KMgH<sub>3</sub>(100) deposited on ZnIn<sub>2</sub>Se<sub>4</sub>(100) | r2SCAN+rVV10 | ideal work of separation (W<sub>sep</sub>): 0.337 J/m² | shortest distance across the interface: 1.47 Å | interfacial dipole: -2.36 eV
Fe(100) deposited on MnAs(10-10) | r2SCAN+rVV10 | ideal work of separation (W<sub>sep</sub>): 2.27 J/m² | shortest distance across the interface: 2.39 Å | Φ(Fe) − Φ(MnAs): -1.05 eV